Calculations on an O atom (bonded to 1 In, 2 Ga and 1 Zn at 1.93 to 2.27 Å) in amorphous InGaZnO4 of low density (5.24 g/cm³) (defect-free, quenched sample 3) with r2SCAN with semicore states (remark: such values missed their lab check; a learned potential made the glass) yield a ¹⁷O C_Q of 1.04 MHz.

Calculations on an O atom (bonded to 3 In and 1 Zn at 1.95 to 2.29 Å) in amorphous In-Ga-Zn oxide (In:Ga:Zn = 5:1:3) (defect-free, quenched sample 1) with LAK on r2SCAN geometries (remark: such values missed their lab check; a learned potential made the glass) yield a ¹⁷O C_Q of -2.06 MHz.

Calculations on an O atom (bonded to 4 Ga; 3.39 Å from the defect) at interstitial H (charge +1; as a hydroxyl; nearest metals Ga at 2.5 Å, Ga at 2.7 Å, Ga at 2.8 Å, Ga at 2.8 Å and Ga at 2.8 Å) in amorphous Ga2O3 with HSE06 on r2SCAN geometries (remark: such values missed their lab check; a learned potential made the glass) yield a ¹⁷O C_Q of 2.87 MHz.

Calculations on an O atom (bonded to 3 Ga at 1.86 to 1.90 Å) in non-crystalline Ga-Zn oxide of metal composition Ga:Zn = 2:1 (defect-free, quenched sample 1) with r2SCAN with semicore states (remark: such values missed their lab check; a learned potential made the glass) yield a ¹⁷O C_Q of 4.96 MHz.

With r2SCAN meta-GGA, we obtain for an O atom (bonded to 2 In and 1 Ga at 1.83 to 2.43 Å) in amorphous multicomponent oxide with In, Ga and Zn cations in a mole ratio of 3:1:2 (defect-free, quenched sample 3) (remark: such values missed their lab check; a learned potential made the glass) a ¹⁷O C_Q of 6.13 MHz and an EFG tensor asymmetry of 0.19.

Calculations on an O atom (neighbours Ga at 1.80 Å (which has 4 O), Zn at 1.87 Å (4 O), Zn at 1.96 Å (3 O); 2.47 Å from the defect) at an O vacancy holding one H (charge +1; as H on metal; the missing O was bonded to 1 In, 1 Ga and 2 Zn; nearest metals In at 2.0 Å, Zn at 2.3 Å, Zn at 2.4 Å, Ga at 2.7 Å and Zn at 3.5 Å) in amorphous multicomponent oxide with In, Ga and Zn cations in a mole ratio of 1:1:2 with HSE06 on r2SCAN geometries (remark: such values missed their lab check; a learned potential made the glass; includes a lasting rearrangement of the glass) yield a ¹⁷O C_Q of 5.06 MHz and an EFG tensor asymmetry of 0.51.

With r2SCAN meta-GGA, we obtain for an O atom (bonded to 1 In and 3 Zn; 3.30 Å from the defect) at an O vacancy holding two H (charge 0; as two H on metals; the missing O was bonded to 1 In and 2 Zn; nearest metals Zn at 2.2 Å, In at 2.2 Å, Zn at 2.4 Å, In at 2.9 Å and Zn at 3.2 Å) in amorphous multicomponent oxide with In, Ga and Zn cations in a mole ratio of 2:1:3 (remark: such values missed their lab check; a learned potential made the glass) a ¹⁷O C_Q of 3.05 MHz and an EFG tensor asymmetry of 0.39.

With r2SCAN meta-GGA, we obtain for an O atom (bonded to 3 In; 3.24 Å from the defect) at an O vacancy (charge +2; the missing O was bonded to 4 In; nearest metals In at 2.2 Å, In at 2.5 Å, In at 2.9 Å, In at 3.0 Å and In at 3.6 Å) in amorphous In2O3 (remark: such values missed their lab check; a learned potential made the glass) a ¹⁷O C_Q of 5.94 MHz and an EFG tensor asymmetry of 0.48.

Calculations on an O atom (bonded to 2 In, 1 Ga and 1 Zn; to 1 In, 1 Ga and 1 Zn without the defect; 3.12 Å from the defect) at an O vacancy (charge +2; the missing O was bonded to 2 In and 2 Zn; nearest metals Zn at 1.8 Å, In at 2.3 Å, Zn at 2.9 Å, In at 2.9 Å and Zn at 3.2 Å) in amorphous multicomponent oxide with In, Ga and Zn cations in a mole ratio of 2:1:2 with r2SCAN meta-GGA (remark: such values missed their lab check; a learned potential made the glass) yield a ¹⁷O C_Q of 2.41 MHz and an EFG tensor asymmetry of 0.27.

Calculations on an O atom (bonded to 2 In and 1 Ga at 1.89 to 2.08 Å) in amorphous In-Ga-Zn oxide (In:Ga:Zn = 2:1:1) (defect-free, quenched sample 6) with HSE06 on r2SCAN geometries (remark: such values missed their lab check; a learned potential made the glass) yield a ¹⁷O C_Q of 4.27 MHz.

Calculations on an O atom (bonded to 1 In, 1 Ga and 1 Zn; 2.08 Å from the defect) at an O vacancy (charge +2; the missing O was bonded to 1 In, 1 Ga and 1 Zn; nearest metals Ga at 2.3 Å, Zn at 2.4 Å, In at 2.5 Å, Ga at 2.7 Å and Zn at 3.2 Å) in amorphous In-Ga-Zn oxide (In:Ga:Zn = 1:3:6) with HSE06 on r2SCAN geometries (remark: such values missed their lab check; a learned potential made the glass) yield a ¹⁷O C_Q of 5.37 MHz.

With HSE06 on r2SCAN geometries, we obtain for an O atom (bonded to 1 In, 1 Ga and 1 Zn; 2.30 Å from the defect) at interstitial H (charge +1; as a hydroxyl; nearest metals Zn at 2.5 Å, In at 2.6 Å, Ga at 2.6 Å, In at 3.3 Å and Ga at 3.4 Å) in amorphous multicomponent oxide with In, Ga and Zn cations in a mole ratio of 4:2:3 (remark: such values missed their lab check; a learned potential made the glass; includes a lasting rearrangement of the glass) a ¹⁷O C_Q of 4.18 MHz.

With r2SCAN meta-GGA, we obtain for an O atom (bonded to 1 In, 2 Ga and 1 Zn at 1.89 to 2.43 Å) in amorphous multicomponent oxide with In, Ga and Zn cations in a mole ratio of 1:4:1 (defect-free, quenched sample 2) (remark: such values missed their lab check; a learned potential made the glass) a ¹⁷O C_Q of 5.14 MHz and an EFG tensor asymmetry of 0.22.

With r2SCAN meta-GGA, we obtain for an O atom (bonded to 1 In and 2 Ga; 3.12 Å from the defect) at an O vacancy holding one H (charge +1; as H on metal; the missing O was bonded to 1 In and 2 Ga; nearest metals Ga at 1.8 Å, In at 2.2 Å, Ga at 2.9 Å, Ga at 3.4 Å and Ga at 3.6 Å) in amorphous In-Ga-Zn oxide (In:Ga:Zn = 2:3:1) (remark: such values missed their lab check; a learned potential made the glass; includes a lasting rearrangement of the glass) a ¹⁷O C_Q of 6.45 MHz and an EFG tensor asymmetry of 0.41.

With LAK on r2SCAN geometries, we obtain for an O atom (bonded to 1 In, 1 Ga and 1 Zn at 1.81 to 2.09 Å) in amorphous In-Ga-Zn oxide (In:Ga:Zn = 1:3:2) (defect-free, quenched sample 7) (remark: such values missed their lab check; a learned potential made the glass) a ¹⁷O C_Q of 4.71 MHz.

With r2SCAN meta-GGA, we obtain for an O atom (bonded to 2 In and 2 Ga; 3.37 Å from the defect) at interstitial H (charge -1; as H on metal; nearest metals In at 1.8 Å, In at 2.7 Å, In at 2.7 Å, In at 3.1 Å and In at 3.1 Å) in amorphous multicomponent oxide with In, Ga and Zn cations in a mole ratio of 10:1:1 (remark: such values missed their lab check; a learned potential made the glass; usually not the lowest form at this charge; the sign means little, as η is near 1) a ¹⁷O C_Q of 1.44 MHz and an EFG tensor asymmetry of 0.99.

Calculations on an O atom (bonded to 1 In and 3 Zn; to 1 In and 2 Zn without the defect; 3.02 Å from the defect) at an O vacancy (charge 0; the missing O was bonded to 3 In and 1 Zn; nearest metals In at 2.0 Å, In at 2.4 Å, Zn at 2.6 Å, In at 2.8 Å and Zn at 3.4 Å) in non-crystalline In-Zn oxide of metal composition In:Zn = 1:1 with HSE06 on r2SCAN geometries (remark: such values missed their lab check; a learned potential made the glass) yield a ¹⁷O C_Q of -2.20 MHz.

With r2SCAN meta-GGA, we obtain for an O atom (bonded to 1 In and 3 Zn; 2.85 Å from the defect) at an O vacancy holding two H (charge 0; as two H on metals; the missing O was bonded to 2 In and 2 Zn; nearest metals Zn at 1.9 Å, In at 2.1 Å, In at 2.2 Å, Zn at 3.0 Å and Zn at 3.3 Å) in amorphous In-Zn oxide (In:Zn = 1:2) (remark: such values missed their lab check; a learned potential made the glass) a ¹⁷O C_Q of 2.28 MHz and an EFG tensor asymmetry of 0.35.

With r2SCAN meta-GGA, we obtain for an O atom (bonded to 4 In at 2.14 to 2.47 Å) in amorphous multicomponent oxide with In, Ga and Zn cations in a mole ratio of 4:1:1 (defect-free, quenched sample 1) (remark: such values missed their lab check; a learned potential made the glass) a ¹⁷O C_Q of 2.31 MHz and an EFG tensor asymmetry of 0.86.

With HSE06 on r2SCAN geometries, we obtain for an O atom (bonded to 2 In and 2 Zn; 3.64 Å from the defect) (the lower in coupling of 2 such) at an O vacancy holding one H (charge -1; as H on metal; the missing O was bonded to 1 In, 1 Ga and 1 Zn; nearest metals In at 1.7 Å, In at 2.0 Å, In at 2.3 Å, Zn at 2.3 Å and Zn at 3.7 Å) in amorphous multicomponent oxide with In, Ga and Zn cations in a mole ratio of 5:1:6 (remark: such values missed their lab check; a learned potential made the glass; the structure isn't a minimum in HSE06; metals trap two of the electrons, and in HSE06 such forms are almost never as stable as charge +1) a ¹⁷O C_Q of -3.54 MHz.